Simulation summary

Task: estimate the r²SCAN shifted to the HSE06 gap result for Ge$_{4}$P$_{4}$Ru (P1).
Answer: n at 589 nm along the indicatrix axis 25° from the crystallographic c axis 4.19, RI at 589 nm (vibration direction 48° from b) 4.37 and RI at 589 nm (vibration direction 42° from b) 4.50

Task: estimate the r²SCAN+rVV10 result for Sb$_{2}$SnTe$_{3}$ (P$\bar{3}$m1).
Answer: Fermi-level DOS including spin-orbit effects 0.49 per eV per atom

Q: What does r²SCAN+U+rVV10 shifted to the HSE06 gap give for BaCl$_{4}$Co (I4$_{1}$/amd)?
A: The E$_{onset}$ (direct absorption, α = 1/μm) is 4.82 eV, the calculated offset of the absorption onset above the band gap is 0.02 eV, the E$_{onset}$ (direct absorption, α = 10/μm) is 4.89 eV, the direct-transition absorption coefficient α(589 nm) is 0.00 per μm and the ideal solar cell efficiency for a 0.5 μm thick absorber with direct absorption only is 0.0 %.

Q: What does DFT-r2SCAN give for Er2Pd2Pb (P4/mbm)?
A: The reflectance at 450 nm is 52 %, the reflectance at 550 nm is 51 %, the reflectance at 633 nm is 53 % and the reflectance at 650 nm is 53 %.

Task: estimate the DFT-r2SCAN result for CdNPPu (R$\bar{3}$m).
Answer: average QTAIM charge of Pu 2.00 e, average QTAIM charge of Cd 0.55 e, average QTAIM charge of P -1.07 e and average QTAIM charge of N -1.49 e

Task: estimate the r²SCAN+rVV10 result for Ba$_{2}$Cu$_{2}$Te$_{5}$U (C2/m).
Answer: Cu–Te nearest-neighbor distance 2.59 Å, U–Te nearest-neighbor distance 3.04 Å and Ba–Te nearest-neighbor distance 3.38 Å

Q: What does DFT-r2SCAN give for Al$_{2}$Pd$_{5}$ (Ibam)?
A: The ε$_{2}$ at 0.5 eV excluding the intraband (Drude) term is 94, the ε$_{2}$ at 0.75 eV excluding the intraband (Drude) term is 46, the ε$_{2}$ at 1 eV excluding the intraband (Drude) term is 30, the ε$_{2}$ at 1.25 eV excluding the intraband (Drude) term is 23, the ε$_{2}$ at 1.5 eV excluding the intraband (Drude) term is 20 and the ε$_{2}$ at 2 eV excluding the intraband (Drude) term is 15.

Task: estimate the DFT-r2SCAN result for Al$_{2}$Hf$_{6}$Ni (P$\bar{6}$2m).
Answer: average imaginary part of the interband relative permittivity (800–2500 nm) 25

Task: estimate the DFT-r2SCAN result for CPu$_{3}$Sn (Pm$\bar{3}$m).
Answer: Pu-6d N(E$_{F}$) per eV per Pu atom 0.18, Pu-5f N(E$_{F}$) per eV per Pu atom 1.60, Sn-5s N(E$_{F}$) per eV per Sn atom 0.002, Sn-5p N(E$_{F}$) per eV per Sn atom 0.17 and C-2p N(E$_{F}$) per eV per C atom 0.025

Q: What does r²SCAN+rVV10 give for BrPuSe (Pmmn)?
A: The E$_{hull}$ is 50 meV/atom, the energy of cohesion is 4.51 eV per atom, the mass per unit volume is 6.92 g/cm3 and the formation energy with SOC is -1.853 eV per atom.

Task: estimate the r²SCAN+U+rVV10 shifted to the HSE06 gap result for Cl$_{6}$CuKV (C2).
Answer: long-wavelength refractive index 1.81, high-frequency dielectric constant 3.28, n at 589 nm 1.89, long-wavelength birefringence 0.156, Δn at 589 nm 0.208 and E$_{onset}$ (direct absorption, α = 1/μm) 2.59 eV

Q: What does r²SCAN+rVV10 give for KTlAgCl3 (P21/m)?
A: The hole effective mass at 5° from the c axis is 2.6 mₑ, the m*$_{h}$,b is 3.2 mₑ and the m$_{h}$* (5° from a*) is 22 mₑ.